Simulation summary

[LDA] YMnRuC2 (I-4m2), neutral missing Mn atom (v_Mn), 25-atom cell, chemical potentials of the pure elements (remark: doubtful: it includes the strain energy of another functional's geometry): defect formation enthalpy ΔHf = 0.86 eV